Computed values

One impact of a neutral 25 eV Cl atom on bare Cu(111) (incident along the normal, on a line that passes 0.71 Å from Cu at the top and 1.90 Å from Cu at the top, slab at 0 K, depths below the host's highest atom, negative above it) was studied in r2SCAN molecular dynamics (remark: one trajectory, not a mean), where its Ek(slab) after 37 fs equals 14.02 eV, its Ek(slab) after 48.5 fs equals 14.96 eV, its Ek(slab) after 70.6 fs equals 10.13 eV, its Ek(slab) after 94.6 fs equals 8.03 eV, its Ek(slab) after 107.4 fs equals 6.95 eV and its Ek(slab) after 134.7 fs equals 5.59 eV.
One impact of a neutral 15 eV He atom on uncovered W(100) substrate (θ = 0° from the surface normal, impact parameter b = 1.08 Å (W, top layer) and 1.44 Å (W, depth 1.5 Å), T_slab = 0 K, depth = 0 at the topmost host atom, negative above) was studied in r2SCAN molecular dynamics (remark: one trajectory, not a mean), where its Ek(slab) after 0.5 fs equals 0.00 eV, its Ek(slab) after 2.9 fs equals 0.00 eV, its Ek(slab) after 5.3 fs equals 0.00 eV, its Ek(slab) after 7.8 fs equals 0.00 eV, its Ek(slab) after 10.5 fs equals 0.02 eV and its Ek(slab) after 13.6 fs equals 0.18 eV.
Within r2SCAN molecular dynamics, one impact of a neutral 4 eV Xe atom on bare Pt(111) (incident at 45° from the normal, on a line that passes 0.88 Å from Pt at the top and 1.29 Å from Pt at the top, slab at 0 K, depths below the host's highest atom, negative above it) (remark: one trajectory, not a mean) is found to have an Ek(slab) after 149.2 fs of 0.46 eV, an Ek(slab) after 179.2 fs of 1.02 eV, an Ek(slab) after 215.2 fs of 0.66 eV, an Ek(slab) after 251.2 fs of 0.60 eV, an Ek(slab) after 323.2 fs of 0.85 eV and an Ek(slab) after 359.2 fs of 1.02 eV.
Within r2SCAN molecular dynamics, one impact of a neutral 5 eV Ar atom on graphite (0001) (incidence angle 60° from the surface normal, impact parameters 1.62 and 0.99 Å to two top-layer C atoms, slab at 0 K, depth measured from the topmost host atom, positive inward) (remark: the total energy wasn't well conserved; one trajectory, not a mean) is found to have an Ek(slab) after 1.3 fs of 0.00 eV, an Ek(slab) after 15.6 fs of 0.01 eV, an Ek(slab) after 28.6 fs of 0.03 eV, an Ek(slab) after 41.6 fs of 0.08 eV, an Ek(slab) after 57.2 fs of 0.30 eV and an Ek(slab) after 72.8 fs of 0.48 eV.
One impact of a neutral 35 eV Ar atom on F-Si(100)(2×1) with one Si-F bond on each dimer atom (incident along the normal, aimed at a point 0.1 Å from the highest Si atom, on a line that passes 0.59 Å from F 1.5 Å above the top and 0.10 Å from Si at the top, slab at 0 K, depths below the host's highest atom, negative above it) was studied in r2SCAN molecular dynamics (remark: one trajectory, not a mean), where its Ek(slab) after 258.1 fs equals 8.24 eV and its Ek(slab) after 341.6 fs equals 8.79 eV.
One impact of a neutral 5 eV H atom on pristine monoclinic HfO₂(1̄11) (incident along the normal, aimed at a point 0.1 Å from the highest Hf atom, on a line that passes 1.69 Å from O at the top and 0.10 Å from Hf 0.9 Å below the top, slab at 0 K, depths below the host's highest atom, negative above it) was studied in r2SCAN molecular dynamics (remark: one trajectory, not a mean), where its Ek(slab) after 12.5 fs equals 0.14 eV, its Ek(slab) after 14.5 fs equals 0.14 eV, its Ek(slab) after 16.5 fs equals 0.13 eV, its Ek(slab) after 18.6 fs equals 0.11 eV and its Ek(slab) after 61.4 fs equals 0.06 eV.
Within r2SCAN molecular dynamics, one impact of a neutral 35 eV Ar atom on rearranged form of amorphous SiO2 with F (incident along the normal, aimed at a point 0.1 Å from the middle of the widest gap between the top atoms, on a line that passes 1.84 Å from F 0.5 Å below the top and 1.56 Å from O 1.2 Å below the top, slab at 0 K, depths below the host's highest atom, negative above it) (remark: the total energy wasn't well conserved; one trajectory, not a mean; a learned potential made the glass) is found to have an Ek(slab) after 411.3 fs of 10.49 eV and an Ek(slab) after 452.8 fs of 9.51 eV.
One impact of a neutral 35 eV Ar atom on rearranged a-Si₃N₄ slab with NH₂ and NH species (incident along the normal, aimed at a point 0.1 Å from the middle of the widest gap between the top atoms, on a line that passes 1.87 Å from H 2.1 Å below the top and 0.54 Å from N 3.1 Å below the top, slab at 0 K, depths below the host's highest atom, negative above it) was studied in r2SCAN molecular dynamics (remark: the total energy wasn't well conserved; one trajectory, not a mean; a learned potential made the glass), where its Ek(slab) after 42.4 fs equals 13.72 eV, its Ek(slab) after 96.5 fs equals 10.93 eV, its Ek(slab) after 208.5 fs equals 8.06 eV, its Ek(slab) after 254.4 fs equals 7.92 eV and its Ek(slab) after 313.1 fs equals 6.82 eV.